crystal; space group; theory; electronic density of states near the Fermi level (within about 0.4 eV) [states/eV per atom]
Zr₃O₂; #167; DFT (r2SCAN); 0.264